When the (101) surface of Zr2Si in I4/mcm (10.3 Å film) is calculated with DFT-PBEsol, the average nearest-neighbor distance ⟨d_NN⟩ is 2.713 Å, the film thickness (nucleus to nucleus) is 8.688 Å and the minimum nearest-neighbour distance is 2.597 Å. We ran DFT-PBEsol on the (010) surface of Ga3PAsSb in Imm2 (6.1 Å film) and found that its average nearest-neighbor distance ⟨d_NN⟩ is 2.435 Å, its film thickness (nucleus to nucleus) is 4.873 Å and its minimum nearest-neighbour distance is 2.339 Å. When a (010) slab of ordered Cd₀.₅Zn₀.₅O in Cm (5.1 Å film) is calculated with DFT-PBE, the average nearest-neighbor distance ⟨d_NN⟩ is 1.979 Å, the film thickness (nucleus to nucleus) is 3.548 Å and the minimum nearest-neighbour distance is 1.867 Å. When a (112̄0) slab of Al1 Ga2 Sb3 in P3m1 (8.8 Å film) is calculated with DFT-PBE, the average nearest-neighbor distance ⟨d_NN⟩ is 2.682 Å, the film thickness (nucleus to nucleus) is 7.222 Å and the minimum nearest-neighbour distance is 2.667 Å. When a sheet of GeSb2SeTe3 in R3m (2 layers) is calculated with rev-vdW-DF2, the average nearest-neighbor distance ⟨d_NN⟩ is 2.936 Å, the vertical distance between the top and bottom atoms is 24.68 Å and the average interlayer spacing is 13.68 Å. We ran DFT (LDA) on a (110) slab of Co1 Fe1 Ni1 Pt1 in P4mm (3.7 Å film) and found that its average nearest-neighbor distance ⟨d_NN⟩ is 2.339 Å, its film thickness (nucleus to nucleus) is 1.909 Å and its minimum nearest-neighbour distance is 2.277 Å. We ran DFT-PBE on a (101̄0) slab of wurtzite CdS (18.1 Å film) and found that its average nearest-neighbor distance ⟨d_NN⟩ is 2.528 Å, its film thickness (nucleus to nucleus) is 16.11 Å and its minimum nearest-neighbour distance is 2.431 Å. When a (010) slab of Ni1 Pd1 Si2 in Pmc2₁ (5.8 Å film) is calculated with DFT-PBEsol, the average nearest-neighbor distance ⟨d_NN⟩ is 2.327 Å, the film thickness (nucleus to nucleus) is 4.712 Å and the minimum nearest-neighbour distance is 2.295 Å. We ran DFT-PBE on a (010) slab of ordered GaAs₀.₅Sb₀.₅ in Pmc2₁ (14.6 Å film) and found that its average nearest-neighbor distance ⟨d_NN⟩ is 2.546 Å, its film thickness (nucleus to nucleus) is 12.72 Å and its minimum nearest-neighbour distance is 2.508 Å. We ran DFT-PBE on a (0001) slab of Fe3 Ni2 in R3̄m (4.1 Å film) and found that its average nearest-neighbor distance ⟨d_NN⟩ is 2.351 Å, its film thickness (nucleus to nucleus) is 2.756 Å and its minimum nearest-neighbour distance is 2.310 Å. When a (010) slab of marcasite-type RuSb₂ (13.3 Å film) is calculated with DFT (r2SCAN), the average nearest-neighbor distance ⟨d_NN⟩ is 2.605 Å, the film thickness (nucleus to nucleus) is 12.09 Å and the minimum nearest-neighbour distance is 2.507 Å. We ran DFT-PBE on a (100) slab of ordered W₀.₅Mo₀.₅GeSi in C2/m (12.1 Å film) and found that its average nearest-neighbor distance ⟨d_NN⟩ is 2.617 Å, its film thickness (nucleus to nucleus) is 10.99 Å and its minimum nearest-neighbour distance is 2.532 Å. We ran DFT-PBEsol on a (100) slab of Co1 Fe1 Ni1 in I4mm (3.7 Å film) and found that its average nearest-neighbor distance ⟨d_NN⟩ is 2.321 Å, its film thickness (nucleus to nucleus) is 2.356 Å and its minimum nearest-neighbour distance is 2.199 Å. We ran DFT-PBE on the (010) surface of MoSi2C3 in Imm2 (4.8 Å film) and found that its average nearest-neighbor distance ⟨d_NN⟩ is 1.825 Å, its film thickness (nucleus to nucleus) is 3.371 Å and its minimum nearest-neighbour distance is 1.767 Å. When a (100) slab of N1 Ru1 W1 in P4/nmm (4.2 Å film) is calculated with DFT-PBE, the average nearest-neighbor distance ⟨d_NN⟩ is 2.013 Å, the film thickness (nucleus to nucleus) is 3.185 Å and the minimum nearest-neighbour distance is 1.921 Å. We ran DFT (r2SCAN) on the (010) surface of In3GaP4 in Cm (10.2 Å film) and found that its average nearest-neighbor distance ⟨d_NN⟩ is 2.444 Å, its film thickness (nucleus to nucleus) is 8.790 Å and its minimum nearest-neighbour distance is 2.322 Å. When a sheet of In3GaS4 in Cm (1 layer) is calculated with PBE+D3(BJ), the average nearest-neighbor distance ⟨d_NN⟩ is 2.460 Å, the vertical distance between the top and bottom atoms is 5.183 Å, the a-axis length is 3.796 Å and the unit-cell parameter b is 6.595 Å. When a (11-20) film of B1 In1 P2 (about 7 Å thick (on the ordered crystal's own axes), with As for the outermost P) is calculated with DFT-PBEsol, the average nearest-neighbor distance ⟨d_NN⟩ is 2.100 Å, the vertical distance between the top and bottom atoms is 6.816 Å and the d_NN between a substituted site and the rest of the film is 2.040 Å. When the (100) surface of Sc5GaN6 in C2/m (6.8 Å film) is calculated with DFT-PBE, the average nearest-neighbor distance ⟨d_NN⟩ is 2.175 Å, the film thickness (nucleus to nucleus) is 4.383 Å and the minimum nearest-neighbour distance is 2.159 Å. We ran r²SCAN+D3(BJ) on a sheet of α-HgI₂ (3 layers) and found that its average nearest-neighbor distance ⟨d_NN⟩ is 2.828 Å, its vertical distance between the top and bottom atoms is 16.25 Å and its average interlayer spacing is 6.346 Å. When a sheet of α-GeSe (4 layers) is calculated with rev-vdW-DF2, the average nearest-neighbor distance ⟨d_NN⟩ is 2.569 Å, the vertical distance between the top and bottom atoms is 19.17 Å and the average interlayer spacing is 5.522 Å. We ran DFT-PBE on a (110) slab of Ge2 Ni1 Pt1 in Pmc2₁ (12.4 Å film) and found that its average nearest-neighbor distance ⟨d_NN⟩ is 2.410 Å, its film thickness (nucleus to nucleus) is 11.30 Å and its minimum nearest-neighbour distance is 2.317 Å. We ran DFT-PBEsol on a (001) slab of orthorhombic Co₂P (13.1 Å film) and found that its average nearest-neighbor distance ⟨d_NN⟩ is 2.168 Å, its film thickness (nucleus to nucleus) is 11.58 Å and its minimum nearest-neighbour distance is 2.123 Å. We ran DFT-PBEsol on a (112̄0) slab of Gd1 La1 O3 in P3m1 (3.8 Å film) and found that its average nearest-neighbor distance ⟨d_NN⟩ is 2.174 Å, its film thickness (nucleus to nucleus) is 2.300 Å and its minimum nearest-neighbour distance is 2.135 Å. We ran DFT (r2SCAN) on the (010) surface of Pb5S3Se2 in Immm (12.2 Å film) and found that its average nearest-neighbor distance ⟨d_NN⟩ is 2.773 Å, its film thickness (nucleus to nucleus) is 9.168 Å and its minimum nearest-neighbour distance is 2.712 Å. We ran PBE+D3(BJ) on a sheet of AlCl3 in C2/m (1 layer) and found that its average nearest-neighbor distance ⟨d_NN⟩ is 2.334 Å, its vertical distance between the top and bottom atoms is 2.671 Å and its a-axis length is 5.950 Å. When a (112̄0) slab of Al2 B1 In1 Sb4 in R3m (10.5 Å film) is calculated with DFT (LDA), the average nearest-neighbor distance ⟨d_NN⟩ is 2.497 Å, the film thickness (nucleus to nucleus) is 9.443 Å and the minimum nearest-neighbour distance is 2.219 Å. We ran DFT-PBEsol on a (010) slab of Ba1 Cu1 F4 in Cmc2₁ (7.1 Å film) and found that its average nearest-neighbor distance ⟨d_NN⟩ is 2.089 Å, its film thickness (nucleus to nucleus) is 5.267 Å and its minimum nearest-neighbour distance is 1.914 Å. When the (100) surface of HfZrS4 in I-4m2 (10.1 Å film) is calculated with DFT (r2SCAN), the average nearest-neighbor distance ⟨d_NN⟩ is 2.433 Å, the film thickness (nucleus to nucleus) is 8.233 Å and the minimum nearest-neighbour distance is 2.349 Å. We ran DFT-PBE on a (100) slab of ordered GeS₀.₇₅Se₁.₂₅ in C2 (10.2 Å film) and found that its average nearest-neighbor distance ⟨d_NN⟩ is 2.315 Å, its film thickness (nucleus to nucleus) is 10.30 Å and its minimum nearest-neighbour distance is 2.229 Å. We ran DFT-PBE on the (010) surface of PbSiGe2 in Cm (4.2 Å film) and found that its average nearest-neighbor distance ⟨d_NN⟩ is 2.488 Å, its film thickness (nucleus to nucleus) is 3.291 Å and its minimum nearest-neighbour distance is 2.383 Å. When the (110) surface of ZrTiSi4 in F222 (4.2 Å film) is calculated with DFT-PBEsol, the average nearest-neighbor distance ⟨d_NN⟩ is 2.461 Å, the film thickness (nucleus to nucleus) is 2.997 Å and the minimum nearest-neighbour distance is 2.387 Å.